Simulation summary

amorphous phase of In-Ga-Zn-O with 3:1:2 cation stoichiometry, Zn atom (bonded to 6 O; 3.86 Å from the defect) at an O vacancy (charge 0; the missing O was bonded to 3 In; nearest metals In at 1.9 Å, In at 1.9 Å, In at 2.3 Å, Zn at 3.5 Å and Zn at 3.5 Å) / LAK on r2SCAN geometries (remark: such values missed their lab check; a learned potential made the glass) / ⁶⁷Zn quadrupole coupling C_Q (eQV_zz/h): 15.3 MHz
P substituting for Mo at the metastable form of the coincidence interface of tetragonal MoSi2(110) with O-terminated α-quartz SiO2(0001), most stable site, one solute atom per 1.59 nm², matched at 9:7 surface cells, rotated by 19°, SiO2 strained by 4.4% and 4% / r2SCAN (remark: an idealized interface, with no sites tried inside the SiO2; the partner has distorted; the clean interface may be only metastable; the host has moments that may be an artifact) / minimum P-Mo distance from the solute: 2.52 angstrom / minimum P-Si distance from the solute: 2.59 angstrom / minimum P-O distance from the solute: 3.40 angstrom / Bader charge of the P solute: -0.66 e / phosphorus solute atomic volume from Voronoi analysis: 16.3 Å³